Calculated properties

1. guanajuatite (dibismuth triselenide), +1.5% [010] uniaxial strain, lateral dimensions fixed: hybrid DFT (HSE06) calculated energy gap 1.47 eV [measured: unstrained Bi2Se3 (tetradymite type, R-3m): band gap = 0.28 eV]
2. Zn3Hg3S4Te2 (space group P3m1, trigonal), at the lattice parameters of Cd3Hg3S4Te2: DFT (r2SCAN) average distance from each atom to its closest neighbor 2.583 Å, mean Zn-site bond distance (CN = 4) 2.595 Å
3. Pd6PTe2 (space group I4mm): DFT (r2SCAN) (remark: doubtful) c-axis lattice parameter 19.80 Å
4. V2MoO6 (space group P-31m), +2.4% biaxial strain in the (0001) plane: TM total magnetic moment per atom 0.44 Bohr magnetons per atom
5. Ta3Au (space group Cmmm, orthorhombic), P = 8 GPa: HSE12s bulk modulus B 236 GPa
6. CaCdO2 (space group P4/mmm, tetragonal): hybrid DFT (HSE06) (remark: doubtful: it includes the strain energy of another functional's geometry) E_form -2.06 eV per atom
7. Hf3GeO (space group Cmcm, orthorhombic), -1.2% uniaxial deformation along [100]: optB88-vdW calculated energy gap 0.00 eV
8. RhPd7 (space group Fm-3m): MACE-MPA-0 (machine-learned potential) E_form 0.03 eV per atom
9. PtN2 (space group Pa-3), +0.8% biaxial strain in the (001) plane: DFT (LDA) mean atomic volume 9.2 Å^3/atom
10. Hf5MoIr4 (space group P4/mmm): hybrid DFT (HSE06) mean atomic volume 17.5 Å^3/atom
11. CaK2Se2 (space group P-3m1), +1.6% biaxial strain in the (10-10) plane: GLLB-SC conduction-band effective mass 0.33 mₑ
12. ordered ZnGeAs1.5P0.5 (space group C2, monoclinic): DFT (PBEsol) mean atomic volume 21.7 Å^3/atom